Within ωB97M-V/SMD//B3LYP-D4, the intermediate in the aqueous oxidation of the Ge-Ge bond of GeH2(OH)-GeH3 (a cluster model of germanium) by peracetic acid with HF (3 further explicit waters, etchant at 1 mol/L, its parts already together, multistep oxidation; at this point: adduct) is found to have a Wiberg bond index of the Ge–Ge bond to the leaving group of 0.97, a charge of the central Ge in Knizia's intrinsic atomic orbital scheme of 0.65 e and an intrinsic atomic orbital (IAO) charge of the departing germanium of 0.27 e.
Within ωB97M-V/SMD//B3LYP-D4, the first transition state in the aqueous oxidation of the Ge-Ge bond of Ge(OH)F2-GeH3 (a cluster model of germanium) by HO2⁻ (3 further explicit waters, etchant at 1 mol/L, multistep oxidation; at this point: Ge-O forms and Ge-Ge breaks) is found to have a Wiberg bond index of the Ge–Ge bond to the leaving group of 0.89, a charge of the central Ge in Knizia's intrinsic atomic orbital scheme of 1.44 e and an intrinsic atomic orbital (IAO) charge of the departing germanium of 0.31 e.
the second transition state in the aqueous cleavage of the Ge-Ge bond of Ge(OH)2F-GeH3 (a cluster model of germanium) by OH⁻ (3 further explicit waters, etchant at 1 mol/L, associative path; at this point: Ge-Ge breaks) was studied in ωB97M-V/SMD//B3LYP-D4, where its Wiberg bond index of the Ge–Ge bond to the leaving group equals 0.13, its charge of the central Ge in Knizia's intrinsic atomic orbital scheme equals 1.78 e and its intrinsic atomic orbital (IAO) charge of the departing germanium equals -0.34 e.
the transition state in the aqueous oxidation of the Ge-Ge bond of GeH2(OH)-GeH3 (a cluster model of germanium) by H2O2 with NH3 (3 further explicit waters, etchant at 1 mol/L, its parts already together, one-step oxidation; at this point: 2 Ge-O bonds form, Ge-Ge breaks, O-O breaks and H transfer) was studied in ωB97M-V/SMD//B3LYP-D4, where its Wiberg bond index of the Ge–Ge bond to the leaving group equals 0.64, its charge of the central Ge in Knizia's intrinsic atomic orbital scheme equals 0.87 e, its intrinsic atomic orbital (IAO) charge of the departing germanium equals 0.14 e and its Wiberg bond index (WBI) for the incipient Ge–O bond equals 0.56.